Task: estimate the r²SCAN result for TaNi<sub>2</sub>Pt<sub>5</sub> (Pbam, no. 55).
Answer: quadrupole coupling size (Ni) 5.85 MHz and highest NQR line (Ni) 3.19 MHz